Simulation summary

cubic Sr3PbS4 (Pm-3m) / r²SCAN+rVV10 / cell volume per atom: 26.9 Å3/atom
orthorhombic Fe5Ir3 (Cmmm) / r²SCAN, with independent particles / extinction coefficient k of the film at 193 nm: 1.94 / n (film, λ = 193 nm): 1.20 / thickness giving an optical density (OD) of 3 at a wavelength of 193 nm: 57 nm